First-principles data

HSE06 gives the point defect H(i) in cubic ordered Mg0.125Zn0.875Se (F-43m, cubic) (ordered phase of the alloy) (remark: a lower state may be missing) a highest stable charge of 1 e and a lowest stable charge of -1 e.
HSE06 predicts that C on Ga's site with added H near the interface of SiO2 on the polar faces of GaN (3.7 Å into the GaN from interface 1, the Ga face, (0001), of GaN against SiO2) (remark: one site in one model; shallow levels aren't counted; the passivant doesn't stay bonded at the defect) has a stable charge with the Fermi level at the VBM of GaN of 2 e and a stable charge with the Fermi level at the CBM of GaN of 0.00 e.
r²SCAN gives an In atom (bonded to 5 O; to 6 O without the defect; 3.56 Å from the defect) at an O vacancy holding two H (charge 0; as two H on metals; the missing O was bonded to 1 In, 2 Ga and 1 Zn; nearest metals Ga at 1.7 Å, Zn at 1.8 Å, In at 2.2 Å, Ga at 3.1 Å and In at 3.7 Å) in amorphous In-Ga-Zn oxide (In:Ga:Zn = 2:1:1) (remark: such values missed their lab check, which had only other elements; a learned potential made the glass; the sign means little, as η is near 1) a quadrupole coupling C_Q of ¹¹⁵In of 174 MHz and a field-gradient asymmetry η of 0.99.
LDA on rescaled PBEsol geometries gives the (501) surface of Pt (Fm-3m) (unreconstructed, vicinal to (100)) (remark: not checked against measurements) a work function of 5.90 eV. Measurements on Pt (fcc, Fm-3m) find a work function of 5.32 eV.
PBEsol on r2SCAN geometries predicts that zinc diffusion via vacancies in cubic ruthenium monosilicide (Pm-3m, cubic) (on the Si sublattice, in a pair with one Si vacancy) (remark: not checked against measurements; may not be converged with the cell's size) has a solute-vacancy binding energy (positive if they attract) of -0.24 eV.
LAK with a full core hole on r2SCAN geometries gives an O atom (of a hydroxyl; neighbours Ga at 1.84 Å (which has 4 O), Ga at 1.93 Å (5 O); H at 1.008 Å; 1.01 Å from the defect) at interstitial H (charge +1; as a hydroxyl; nearest metals Ga at 2.3 Å, Ga at 2.5 Å, Ga at 2.5 Å, Ga at 2.7 Å and Zn at 2.8 Å) in amorphous Ga-Zn-O with Ga:Zn = 2:1 (1 eV broadening, energies calibrated against the measured ZnO peak) (remark: not checked against measurements; a learned potential made the glass; includes a lasting rearrangement of the glass) a peak cross-section of the O K-edge absorption (1st of 2 peaks) of 0.81 Mb and a peak cross-section of the O K-edge absorption (2nd of 2 peaks) of 1.27 Mb.
transition-state theory with Eckart tunneling on ωB97M-V//ωB97X-D3(BJ) predicts that the gas-phase oxidative addition of SiHCl3 to RhH(CO)3 to form RhH2(SiCl3)(CO)3 (remark: this method missed its lab check on rates; overstated, as the saddle lies below the reactants; may be far slower at low pressure) has a log10 of the rate constant in cm³ molecule⁻¹ s⁻¹ (100 °C, high-pressure limit) of -14.1, a log10 of the rate constant in cm³ molecule⁻¹ s⁻¹ (200 °C, high-pressure limit) of -14.4, a log10 of the rate constant in cm³ molecule⁻¹ s⁻¹ (300 °C, high-pressure limit) of -14.6 and a log10 of the rate constant in cm³ molecule⁻¹ s⁻¹ (400 °C, high-pressure limit) of -14.8.
r²SCAN gives the point defect N(O) in rock-salt magnesia (total magnetization (μB): 1 for q = 0, 0 for q = -1) (remark: this method missed its lab check) a transition level above valence band (0/-1) of 1.77 eV and a transition level below conduction band (0/-1) of 3.93 eV.
HSE06 predicts that the Hf(La)-Vac(La) associate in hexagonal lanthanum(III) oxide (P-3m1, trigonal) (+1 charge state, S = 1/2, symmetry close to C1) (remark: a lower, rearranged state exists) has a net spin on all the Hf atoms of 0.00 electrons, a net spin on all the La atoms of 0.00 electrons and a net spin on all the O atoms of 1.00 electrons.
ωB97M-V/SMD//B3LYP-D4 with no outer waters predicts that aqueous [MoO(C2H6O7P2)(OH)(H2O)2] (distorted octahedral, doublet, ligand bound by 2 phosphoryl O, protonated at alcohol O and phosphoryl O ×2; ligand, in any protonation state: 1-hydroxyethane-1,1-diphosphonate) has a HOMO energy of -9.643 eV, a LUMO energy (may be a diffuse state) of -0.647 eV, a continuum solvation energy of -215.2 kJ/mol and a dipole moment of 19.34 D.
DD-PBE0 on HSE06 geometries gives As on N's site next to interstitial F in wurtzite GaN (P63mc) (charge 0, spin 1/2, about Cs symmetry, nucleus: Ga with 3 N at 1.90 to 1.92 Å and 1 As at 2.31 Å, 2.31 Å from the atom with the most spin) (remark: this charge is never the stable one) a quadrupole coupling eQVzz/h of ⁶⁹Ga of 39.7 MHz and a net spin on the atom (in its Voronoi cell) of 0.123 electrons.
r2SCAN+rVV10 gives the reaction N-H* + Zr(OMe)4 → N-Zr(OMe)3* + MeOH (first ligand exchange) on β-Si3N4(0001) terminated with 6.0 NH2 and 6.0 NH groups per nm² (1.50 nm² surface cell) a length of the new Zr-N bond in the product of 2.07 Å.
r²SCAN predicts that a Zn atom (bonded to 5 O; 3.66 Å from the defect) at an O vacancy with one H 2.8 Å away (charge -1; as H on metal; the missing O was bonded to 2 Ga and 2 Zn; the metals nearest to the vacant site are Ga at 1.5 Å, Ga at 1.6 Å, Zn at 2.5 Å, Zn at 2.8 Å and Ga at 3.6 Å) in a-InGaZnO4 (low density, 5.24 g/cc) (remark: such values missed their lab check; a learned potential made the glass; metals trap two of the electrons, and in HSE06 such forms are almost never as stable as charge +1) has a quadrupole coupling C_Q of ⁶⁷Zn of 9.5 MHz and a field-gradient asymmetry η of 0.20.
CCSD(T)//ωB97X-D3(BJ) gives the gas-phase dissociative ionization e⁻ + Mn(MeCp)(CO) → Mn(MeCp) + CO⁺ + 2 e⁻ (remark: not checked against measurements; spin-contaminated) a thermochemical threshold energy at 0 K of 14.47 eV.
ωB97M-V//r2SCAN+rVV10 predicts that the reaction AsH3(g) + CH3* → AsH2* + CH4(g) (exchange with a surface group; the molecule's H atom bonds to the surface group's C atom, and the rest of the molecule stays on the surface) at a surface Ga atom at the trench's edge on otherwise pristine GaAs(001)-(2×4)β2 (co-adsorbed H on an adjacent As, slab supercell with 2.55 nm² surface area per side) (remark: not checked against measurements) has an activation barrier (from the adsorbed state) of 1.45 eV, a transition-state energy (relative to the separated reactants) of 0.78 eV and an overall barrier (largest rise from any state to a later one, desorption included) of 1.45 eV.
transition-state theory on HSE06-D3(BJ)//r2SCAN+rVV10 gives the reaction O-CrO2Cl* + H2O → O-CrO2(OH)* + HCl (co-reactant's ligand exchange; following O-H* + CrO2Cl2 → O-CrO2Cl* + HCl; the grafted Cr is bonded to one O of the surface) on α-cristobalite SiO2(101) with 4.9 single silanols per nm² (1.63 nm² cell) (remark: r2SCAN+rVV10 missed its lab check on barriers; the products lie above the transition state) a log10 of the rate constant of crossing the barrier in s⁻¹ (from the adsorbed state, 300 °C) of 5.8 and a log10 of the rate constant of crossing the barrier in s⁻¹ (from the adsorbed state, 400 °C) of 6.9.
HISS predicts that O vacancy in the vicinity of the a-Al2O3/a-HfO2 interface (in the amorphous Al2O3, 0.9 Å away from interface 1) (remark: one site in one model; shallow levels aren't counted; a lower structure may be missing) has a stable charge with the Fermi level at the VBM of amorphous HfO2 of 2 e and a stable charge with the Fermi level at the CBM of amorphous HfO2 of 0.00 e.
HSE06 predicts that O vacancy in the vicinity of the a-SiO2/a-La2O3 interface (at a depth of 6.0 Å in amorphous SiO2 from interface 1, 2-fold coordinated by Si) (remark: one site in one model; a metastable level; this method missed its lab check) has a transition level above valence band of amorphous SiO2 (-1/-2) of 6.31 eV and a transition level below conduction band of amorphous SiO2 (-1/-2) of 1.16 eV.
r2SCAN with HSE06 band edges gives the point defect Sn(P) in tetragonal ordered In0.5Al0.5P (P-4m2, tetragonal) (remark: this method missed its lab check) a lowest stable charge of -1 e.
r2SCAN + T-matrix and Boltzmann transport predicts that the point defect As(O) in cubic indium sesquioxide (charge state +3, off-site As (interstitial–vacancy-like), free-carrier scattering neglected, defect concentration 1×10²⁰ cm⁻³, 300 K, RTA) (remark: this method missed its lab check on dopants that give free carriers; the defect's scattering is probably a little low) has a phonon frequency (below which 50% of the heat is carried) of 1.2 THz and a phonon mean free path (below which 50% of the heat is carried) of 130 nm.
rev-vdW-DF2 gives Hf(HN(CH3)2)(N(CH3)2)(NH2)Cp adsorbed on Hf/N-terminated HfN(100) (remark: some starts fell apart, so it may be short-lived) a net Bader charge on the adsorbate of -1.62 e, a work function change on adsorption (one adsorbate per 1.54 nm²) of -0.82 eV and a highest harmonic wavenumber of the adsorbate of 3371 cm-1.
PBEsol on HSE06 geometries predicts that an O vacancy (charge 0; 0.1 Å into the amorphous SiO2 from the Si/SiO2 interface at the channel's upper face; nearest its centre are Si at 1.3 Å, Si at 1.3 Å and O at 2.2 Å) in a stack of Hf0.5Zr0.5O2/SiO2 on Si(001) (remark: atoms' shifts narrowly missed their lab check; one small model of the interface) has an initial-state Si 2p binding-energy shift caused by the defect (mean over 2 atoms 1.3 Å from the defect's centre) of -0.17 eV, an initial-state O 1s binding-energy shift caused by the defect (one atom 2.2 Å from the defect's centre) of 0.12 eV, an initial-state O 1s binding-energy shift caused by the defect (one atom 2.3 Å from the defect's centre) of 0.11 eV, an initial-state Si 2p binding-energy shift caused by the defect (mean over 2 atoms 3.1 Å from the defect's centre) of 0.08 eV, an initial-state Si 2p binding-energy shift caused by the defect (mean over 2 atoms 3.2 Å from the defect's centre) of 0.11 eV and an initial-state Si 2p binding-energy shift caused by the defect (one atom 3.5 Å from the defect's centre) of 0.04 eV.
HISS gives the N(O)-H(i) associate in wurtzite zinc(II) oxide (spin magnetic moments of 1 and 0 μB in charge states +1 and 0, respectively, metastable in charge state +1) (remark: one vibration describes it poorly; such values missed their lab check) a Huang Rhys factor (charge +1, from the geometry of charge 0) of 28, an effective phonon energy (charge +1, along the +1/0 configuration coordinate) of 33 meV, a Huang Rhys factor (charge 0, from the geometry of charge +1) of 38, an effective phonon energy (charge 0, along the +1/0 configuration coordinate) of 37 meV and an emission width at 0 K (electron capture at charge +1) of 0.35 eV.
optB88-vdW//rev-vdW-DF2 predicts that the reaction SiCl4* → SiCl3* + Cl* on Si-terminated Mo3Si(110) precovered with 11.8 N per nm² (1.35 nm² cell) (remark: the same calculation in rev-vdW-DF2 missed its lab check on clean surfaces' barriers; the layer has a lower arrangement that the search missed; the surface itself rearranges; counts from the reactant's rearranged layer; may include a further rebuilding of the surface) has an energy of the transition state relative to the gas-phase reactant of -0.21 eV.
optB88-vdW//rev-vdW-DF2 gives the reaction Ti(CH3)(NH2)Cp2* + H* → Ti(NH2)Cp2* + CH4* on N/Ti-terminated TiN(100) (remark: this method puts whole depositions too far uphill) a reaction energy (each species adsorbed separately) of -1.54 eV.
ωB97M-V/SMD//B3LYP-D4 predicts that the aqueous cleavage of the Si-Si bond of SiF3-SiH2BH3⁻ (a cluster model of boron-doped silicon) by water (pure water, 3 explicit water molecules added, via the associative pathway) (remark: this method missed its lab check; a lower path may exist) has a gas-phase electronic part of the Gibbs energy barrier at 25 °C of 136.4 kJ/mol, a continuum solvation part of the Gibbs energy barrier at 25 °C of -38.9 kJ/mol, a zero-point part of the Gibbs energy barrier at 25 °C of -1.4 kJ/mol, a thermal enthalpy part of the Gibbs energy barrier at 25 °C of -2.8 kJ/mol and an entropic (-TΔS) part of the Gibbs energy barrier at 25 °C of 51.2 kJ/mol.
B2GP-PLYP-D3(BJ)//ωB97X-D3(BJ) predicts that gaseous Ru(CO)3(NCMe) (name: (acetonitrile)tricarbonylruthenium) (remark: not checked against measurements) has an anion vertical detachment energy (the anion is rearranged) of 1.90 eV.
LDA on r2SCAN+rVV10 geometries predicts that a freestanding AlN thin film with (0001) orientation and 7 cation layers derived from the wurtzite structure (P63mc) (2×2 cell, 3 OH⁻ on the positive face and 3 H⁺ on the negative face, 1 Lu substituting Al per 33 Å² cell, dopants in the outermost cation layer of the negative face) (remark: the same calculation in r2SCAN+rVV10 missed its lab check) has a segregation energy from the film's middle (negative if favorable) of 0.110 eV per Lu.
RPBE predicts that a single Co adatom on the Ru_0.75Ti_0.25 top layer of Ru(0001) (remark: the same calculation in r2SCAN+rVV10 missed its lab check on metal adatoms; the added element's arrangement is assumed) has an adsorption energy from the free atom (negative if bound) of -3.855 eV.
r2SCAN ΔSCF gives an Al atom (bonded to 7 Ti at 2.72 to 2.90 Å, 1 Al at 2.74 Å and 1 Hf at 3.35 Å; bonded to the added Al; in the electrode's outer plane) at Al on Ti's site (in the electrode's outer plane) in a stack of monoclinic HfO2(001) between Ti3AlC(001) electrodes (remark: atoms' shifts narrowly missed their lab check; one small model of the interface; the stack's own moments are left out) a core-level Al 2p binding energy (from the Fermi level, calibrated to one measured line) of 71.75 eV.
HSE06 predicts that the Al(Si)-B(Si) associate in diamond cubic elemental silicon (total magnetization (μB): 0 for q = 0, 1 for q = -1) has a transition level above valence band (0/-1) of 0.08 eV and a transition level below conduction band (0/-1) of 1.06 eV.
r²SCAN gives a Ga atom (bonded to 4 O; to 5 O without the defect; 2.46 Å from the defect) at interstitial H (charge -1; as a hydroxyl; nearest metals Ga at 2.4 Å, Ga at 2.5 Å, In at 2.6 Å, In at 2.9 Å and Ga at 3.3 Å) in amorphous phase of In-Ga-Zn-O with 3:2:1 cation stoichiometry (remark: such values missed their lab check; a learned potential made the glass; metals trap two of the electrons, and in HSE06 such forms are almost never as stable as charge +1) a quadrupole coupling C_Q of ⁷¹Ga of 24.5 MHz and a field-gradient asymmetry η of 0.15.